Calculated properties

formula, symmetry, case, method, volume [Å³/atom]
YLuTa2S8, "P2/m, #10", superlattice with a 2 + 2 repeat, BEEF-vdW, 24.7
Sr3CaCu2Sb2, "P-4m2, #115", -, MACE-MPA-0 (machine-learned potential), 29.3
CsAlBiH, P3m1, -, r²SCAN, 30.5
TiAu5, Cmmm, -, r²SCAN, 17.3